Computed values

[r²SCAN+U] SrMn2O3 (space group #36): volume per atom = 15.3 Å^3/atom